Computed values

Crystal & System & Functional & Remark & Vacuum potential energy step change from the unmodified surface, relative to the deep-slab potential [eV] \\
\hline
initially bare amorphous HfO2, after adsorbing 0.8 HCl per nm² & 1.20 nm² cell & rev-vdW-DF2//r2SCAN+rVV10 & one patch of a glass that a learned potential made & 0.06 \\